trigonal C2 S2 Sc3 Ti1 (P3m1, No. 156)
functional: r2SCAN meta-GGA
reflectance (450 nm): 40 %
reflectance (550 nm): 40 %
reflectance (633 nm): 40 %
reflectance (650 nm): 39 %